Ta-doped 2H-MoSe$_2$ (P63/mmc, 12.5% of Mo sites substituted, 2.0×10²¹ cm⁻³), neutral dopants periodically arranged in the layered bulk, cell fixed to the undoped r2SCAN+rVV10 one, spin-orbit interaction omitted by HSE06 on r2SCAN+rVV10 geometries (remark: this method missed its lab check; the sampled k-points may miss some valleys) => optical mass of the pristine host at the same hole density with compensating jellium 0.940 m₀, unscreened free-carrier plasma energy of the dopant-free host under p-type jellium doping to the same carrier concentration 1.72 eV
P-4m2 phase of Si$_3$Ge with arsenic substituted for 3.12% of its germanium atoms (3.8×10²⁰ dopants per cm³), chemically ordered alloy, periodic neutral impurities, r2SCAN lattice of the undoped host, spin-orbit coupling neglected by HSE06 on r2SCAN geometries (remark: this method missed its lab check) => optical effective mass of the undoped host in the rigid-band approximation at the same electron concentration 0.422 m₀, unscreened intraband plasma energy ħω_p of the dopant-free host with the Fermi level rigidly shifted to the same electron density 1.11 eV
F-43m 3C-SiC with B impurities filling 6.25% of the C sites (N_B = 3.0×10²¹ cm⁻³), periodic charge-neutral doping, pristine r2SCAN lattice constants, SOC not included by r²SCAN (remark: the same calculation in HSE06 missed its lab check) => rigid-band optical mass of the undoped host at the same hole density 0.734 m₀, unscreened ħω_p (undoped host, rigid bands, same hole concentration) 2.38 eV
As-doped 2H-MoSe$_2$ (P63/mmc, 6.25% of Se sites substituted, 2.0×10²¹ cm⁻³), neutral dopants periodically arranged in the layered bulk, cell fixed to the undoped r2SCAN+rVV10 one, spin-orbit interaction omitted by LAK on r2SCAN+rVV10 geometries (remark: the same calculation in HSE06 missed its lab check; the sampled k-points may miss some valleys) => optical mass of the pristine host at the same hole density with compensating jellium 1.07 m₀, unscreened free-carrier plasma energy of the dopant-free host under p-type jellium doping to the same carrier concentration 1.61 eV
P-4m2 phase of Si$_3$Ge with boron substituted for 1.56% of its germanium atoms (1.9×10²⁰ dopants per cm³), chemically ordered alloy, periodic neutral impurities, r2SCAN lattice of the undoped host, spin-orbit coupling neglected by LAK on r2SCAN geometries (remark: the same calculation in HSE06 missed its lab check) => rigid-band optical mass of the undoped host at the same hole density 0.328 m₀, unscreened ħω_p (undoped host, rigid bands, same hole concentration) 0.890 eV
3C-SiC (F-43m) with As on 1.56% of the C sites (7.6×10²⁰ cm⁻³), periodic array of neutral dopants, at the undoped r2SCAN lattice, no spin-orbit coupling by HSE06 on r2SCAN geometries (remark: this method missed its lab check) => optical effective mass of the undoped host in the rigid-band approximation at the same electron concentration 0.335 m₀, unscreened intraband plasma energy ħω_p of the dopant-free host with the Fermi level rigidly shifted to the same electron density 1.76 eV
boron-doped silicon (Fd-3m) with a substitutional dopant concentration of 2.3×10²⁰ cm⁻³ (0.463 at.%), periodic charge-neutral doping, pristine r2SCAN lattice constants, SOC not included by LAK on r2SCAN geometries (remark: the same calculation in HSE06 missed its lab check) => rigid-band optical mass of the undoped host at the same hole density 0.349 m₀, unscreened ħω_p (undoped host, rigid bands, same hole concentration) 0.953 eV
2H-phase WS$_2$ (P63/mmc) with 4.17% V-for-W substitution (dopant concentration 7.7×10²⁰ cm⁻³), neutral dopants periodically arranged in the layered bulk, cell fixed to the undoped r2SCAN+rVV10 one, spin-orbit interaction omitted by LAK on r2SCAN+rVV10 geometries (remark: the same calculation in HSE06 missed its lab check) => rigid-band optical mass of the undoped host at the same hole density 0.776 m₀, unscreened ħω_p (undoped host, rigid bands, same hole concentration) 1.17 eV
3C-SiC (F-43m) with P on 3.12% of the Si sites (1.5×10²¹ cm⁻³), periodic array of neutral dopants, at the undoped r2SCAN lattice, no spin-orbit coupling by HSE06 on r2SCAN geometries (remark: this method missed its lab check) => optical effective mass of the undoped host in the rigid-band approximation at the same electron concentration 0.362 m₀, unscreened intraband plasma energy ħω_p of the dopant-free host with the Fermi level rigidly shifted to the same electron density 2.40 eV
antimony-doped silicon (Fd-3m) with a substitutional dopant concentration of 7.7×10²⁰ cm⁻³ (1.56 at.%), periodic charge-neutral doping, pristine r2SCAN lattice constants, SOC not included by LAK on r2SCAN geometries (remark: the same calculation in HSE06 missed its lab check) => optical effective mass of the undoped host in the rigid-band approximation at the same electron concentration 0.375 m₀, unscreened intraband plasma energy ħω_p of the dopant-free host with the Fermi level rigidly shifted to the same electron density 1.69 eV
Si-site-doped SiGe (F-43m) with 8.7×10²⁰ B atoms per cm³ (3.7% of that sublattice), chemically ordered alloy, periodic neutral impurities, r2SCAN lattice of the undoped host, spin-orbit coupling neglected by r²SCAN (remark: the same calculation in HSE06 missed its lab check) => rigid-band optical mass of the undoped host at the same hole density 0.325 m₀, unscreened ħω_p (undoped host, rigid bands, same hole concentration) 1.92 eV
Si-site-doped SiGe (F-43m) with 2.2×10²⁰ In atoms per cm³ (0.926% of that sublattice), chemically ordered alloy, periodic neutral impurities, r2SCAN lattice of the undoped host, spin-orbit coupling neglected by r²SCAN (remark: the same calculation in HSE06 missed its lab check) => rigid-band optical mass of the undoped host at the same hole density 0.288 m₀, unscreened ħω_p (undoped host, rigid bands, same hole concentration) 1.02 eV
SiC (polytype 4H, P63mc) with 7.6×10²⁰ cm⁻³ of As impurities at 1.56% occupancy of the Si sublattice, ordered array of neutral impurities on quasi-cubic (k) sites, 4 nearest-neighbor C, pure host's r2SCAN lattice, local symmetry 3m, spin-orbit coupling neglected by TASK on r2SCAN geometries (remark: the same calculation in HSE06 missed its lab check; another form is close in energy, and other methods may prefer it) => optical effective mass of the undoped host in the rigid-band approximation at the same electron concentration 0.407 m₀, unscreened intraband plasma energy ħω_p of the dopant-free host with the Fermi level rigidly shifted to the same electron density 1.60 eV
2H-phase MoSe$_2$ (P63/mmc) with 2.08% P-for-Se substitution (dopant concentration 6.7×10²⁰ cm⁻³), neutral dopants periodically arranged in the layered bulk, cell fixed to the undoped r2SCAN+rVV10 one, spin-orbit interaction omitted by r2SCAN on r2SCAN+rVV10 geometries (remark: the same calculation in HSE06 missed its lab check; the sampled k-points may miss some valleys) => optical mass of the pristine host at the same hole density with compensating jellium 1.00 m₀, unscreened free-carrier plasma energy of the dopant-free host under p-type jellium doping to the same carrier concentration 0.961 eV
P-4m2 phase of Si$_3$Ge with tellurium substituted for 6.25% of its germanium atoms (7.5×10²⁰ dopants per cm³), chemically ordered alloy, periodic neutral impurities, r2SCAN lattice of the undoped host, spin-orbit coupling neglected by LAK on r2SCAN geometries (remark: the same calculation in HSE06 missed its lab check; the sampled k-points may miss some valleys) => optical mass of the pristine host at the same free-electron density with compensating jellium 0.474 m₀, intraband plasma frequency of the pure host at equal electron doping with a homogeneous neutralizing background 2.09 eV
Si3Ge (P-4m2) with Bi on 2.08% of the Si sites (7.5×10²⁰ cm⁻³), ordered alloy, periodic array of neutral dopants, site beside 2 Si and 2 Ge, at the undoped r2SCAN lattice, site symmetry mm2, no spin-orbit coupling by TASK on r2SCAN geometries (remark: the same calculation in HSE06 missed its lab check; another form is close in energy, and other methods may prefer it; the sampled k-points may miss some valleys) => optical mass of the pristine host at the same free-electron density with compensating jellium 0.432 m₀, intraband plasma frequency of the pure host at equal electron doping with a homogeneous neutralizing background 1.55 eV
Si3Ge (P-4m2) with P on 1.56% of the Ge sites (1.9×10²⁰ cm⁻³), ordered alloy, periodic array of neutral dopants, at the undoped r2SCAN lattice, no spin-orbit coupling by r²SCAN (remark: the same calculation in HSE06 missed its lab check; the sampled k-points may miss some valleys) => optical mass of the pristine host at the same free-electron density with compensating jellium 0.451 m₀, intraband plasma frequency of the pure host at equal electron doping with a homogeneous neutralizing background 0.759 eV
heavily bismuth-doped Si$_3$Ge (P-4m2) with 12.5% germanium-site substitution (1.5×10²¹ cm⁻³), chemically ordered alloy, periodic neutral impurities, r2SCAN lattice of the undoped host, spin-orbit coupling neglected by r²SCAN (remark: the same calculation in HSE06 missed its lab check; the sampled k-points may miss some valleys) => optical mass of the pristine host at the same free-electron density with compensating jellium 0.461 m₀, intraband plasma frequency of the pure host at equal electron doping with a homogeneous neutralizing background 2.12 eV